First-principles data

Compound & Space group & System & Theory & Remark & Result & measured \\
\hline
CaGe$_{2}$Rh$_{3}$ & No. 191 & - & DFT-PBEsol & doubtful: the k-mesh, or the interpolation on it, may be too coarse & density of states within about 0.2 eV of the Fermi energy 0.324 states/eV per atom & - \\
InSeTeY & No. 160 & - & SevenNet-0 (machine-learned potential) & - & elastic modulus C$_{44}$ 14.72 GPa; polycrystalline Poisson's ratio ν (Hill average) 0.302; longitudinal wave velocity of the polycrystalline aggregate 3.141 km/s; polycrystalline shear wave velocity 1.672 km/s; elastic-constant Debye temperature T$_{D}$ 176.0 K & - \\
ordered Ga$_{0.4}$Al$_{0.6}$P & No. 8 & - & r²SCAN0 & - & calculated direct band gap 3.728 eV; median energy of optical excitations 6.478 eV & - \\
Al$_{4}$CaCuPtSr & No. 1 & - & PET-OMAD-S (machine-learned potential) & - & enthalpy of formation -0.55 eV/atom & - \\
PtCo2 & Fd-3m & spins up-up-down-down & DFT (r2SCAN) & doubtful & total energy relative to the calculation initialised with parallel magnetic moments 358.7 meV per Co atom & - \\
CaMgRb$_{2}$Sb$_{2}$ & No. 107 & - & hybrid DFT (HSE06) & - & D$_{calc}$ 3.519 g/cm3; mean NN distance 3.277 Å; lattice parameter a 10.28 Å; lattice constant c 17.11 Å & - \\
CaGeLi$_{2}$ & No. 225 & - & SCAN & doubtful: it includes the strain energy of another functional's geometry & enthalpy of formation -0.45 eV/atom & - \\
Rh$_{2}$S$_{6}$Sr & No. 162 & - & r²SCAN+SOC & - & enthalpy of formation -0.63 eV/atom & - \\
zinc-blende Si$_{0.5}$Ge$_{0.5}$ & - & -3.6% strain along the [001] axis, no transverse cell relaxation & PBEsol0 & - & calculated band gap 1.18 eV & Si0.5Ge0.5 (alloy, amorphous): optical gap 1.45 eV (film, hydrogenated a-Si,Ge:H, about 50 at.% Ge, glow discharge, Tauc plot) \\
Ce$_{2}$MoO$_{6}$ & No. 121 & - & DFT-PBEsol & doubtful & density of states within about 0.2 eV of the Fermi energy 1.677 states/eV per atom & - \\
SrRhH6 & R-3m & - & DFT-PBEsol & - & mean atomic volume 9.7 Å^3/atom & - \\
GaPu & No. 123 & - & v2-sregTM & not the ground state & density of states within about 0.2 eV of the Fermi energy 1.808 states/eV per atom; avg. Fermi velocity v$_{F}$ 2.169 10⁵ m/s; spin polarization P close to the Fermi level 70.42 %; highest spin moment of any atom 5.323 Bohr magnetons & - \\
SnBi4S7 & P-3m1 & - & r²SCAN+rVV10 & - & mean atomic volume 25.8 Å^3/atom & - \\
Mn$_{2}$N (dimanganese nitride) & No. 58 & - & MS0 & - & magnetization M 1.58 μB/atom & - \\
Gd$_{3}$O & No. 182 & - & SevenNet-l3i5 (machine-learned potential) & without LO-TO splitting & highest optical phonon frequency at Γ 186 cm⁻¹ & - \\
RbCuZnS2 & Cmme & - & DFT-PBEsol & - & Hill-averaged shear modulus G$_{H}$ 11.76 GPa; VRH-averaged elastic modulus E 30.82 GPa; polycrystalline Poisson's ratio ν (Hill average) 0.310; longitudinal wave velocity of the polycrystalline aggregate 3.213 km/s; polycrystalline shear wave velocity 1.686 km/s & - \\
Sr4AuZn3 & Pmm2 & - & hybrid DFT (HSE06) & - & mean atomic volume 32.0 Å^3/atom & - \\
Co$_{3}$FeNi$_{6}$Ru$_{4}$ & No. 6 & - & DFT (r2SCAN) & - & mean atomic volume 11.8 Å^3/atom & - \\
Au2Ga & P63/mmc & - & SevenNet-l3i5 (machine-learned potential) & doubtful: it relaxed to a cell whose proportions differ from the given one's by over 8% & enthalpy of formation -0.13 eV/atom & - \\
CeFeRu & No. 74 & - & PET-OMat-S (machine-learned potential) & without LO-TO splitting & highest optical phonon frequency at Γ 264 cm⁻¹ & - \\
N$_{2}$Na$_{2}$Ti & No. 164 & constrained to the Cu$_{2}$TiN$_{2}$ lattice & hybrid DFT (HSE06) & doubtful: the result may have an error that comes from the set-up or the analysis & elastic modulus C$_{44}$ 60.05 GPa & - \\
ordered In$_{0.25}$Al$_{0.75}$N & No. 160 & - & hybrid DFT (HSE06) & - & calculated direct band gap 2.454 eV & - \\
Cu$_{2}$Se$_{2}$TeTi & No. 44 & +1.5% equibiaxial strain in (001) & hybrid DFT (HSE06) & - & longest Cu bond length in the first coordination shell 2.655 Å; (001) out-of-plane strain -1.931 % & - \\
Si2GeSn & Pmm2 & +1.5% biaxial strain in the (001) plane & B3PW91 & - & calculated direct band gap 1.356 eV & - \\